Calculated properties

PET-OMat-S (machine-learned potential) gives NiCuH₃ (Pm3̄m) a formation enthalpy of 0.16 eV/atom.